Calculated properties

## (110)-oriented TiCoCu2 surface in Pmmm, #47, slab thickness = 6.5 Å
revPBE results
spin polarisation near the Fermi level: -18.54 %

## (010)-oriented PtNiCu2 surface in Cm, #8, slab thickness = 7.9 Å
GGA-PBEsol results
remark: doubtful
spin polarisation near the Fermi level: -52.60 %